* Al₂CV₃ in P4₁32: DFT-r2SCAN ε1 at 633 nm 2.7, imaginary part of the relative permittivity at 633 nm 19
* Co₂Ge₂Sm in I4/mmm: DFT-r2SCAN modulus of rigidity (G) 73.4 GPa, E 182 GPa, transverse contraction ratio 0.24, density ρ 8.44 g/cc, bulk modulus B 118 GPa, universal elastic anisotropy index 0.17
* CaPdY₂ in P4/mmm: DFT-r2SCAN resistivity × MFP, worst axis 16.7 ×10⁻¹⁶ Ω m²
* AsCa₂PZn in Cmc2₁: DFT-HSE06 calculated bandgap 1.6 eV